First-principles data

chalcopyrite silver aluminum telluride; r2SCAN meta-GGA; ε_elec from r2SCAN 7.61
RaAg₂GeS₄ [I222, orthorhombic]; r2SCAN meta-GGA; ε_elec from r2SCAN 5.66
Cs₆Ta₅NbBrF₃₅ [P1, triclinic]; r2SCAN meta-GGA; ε_elec from r2SCAN 2.25
BaSrHfSnO₆ [F-43m, cubic]; r2SCAN meta-GGA; ε_elec from r2SCAN 4.05
RbTh₂(AsO₄)₃ [C2/c, monoclinic]; r2SCAN meta-GGA; ε_elec from r2SCAN 3.37
NaLiBe₃O₄ [C2/m, monoclinic]; r2SCAN meta-GGA; ε_elec from r2SCAN 2.55
AlSiC₂ [P-3m1, trigonal]; r2SCAN meta-GGA; ε_elec from r2SCAN 6.97
InAlN₂ [I-42d, tetragonal]; r2SCAN meta-GGA; ε_elec from r2SCAN 5.58
LiPtRhO₄ [P2₁/m, monoclinic]; r2SCAN meta-GGA; ε_elec from r2SCAN 6.25
CaSnF₆ [Fm-3m, cubic]; r2SCAN meta-GGA; ε_elec from r2SCAN 1.84
Os4ZnAl6Si [P1]; r2SCAN meta-GGA; ε_elec from r2SCAN 18.75
CaBAsO₅ [P3₁, trigonal]; r2SCAN meta-GGA; ε_elec from r2SCAN 3.00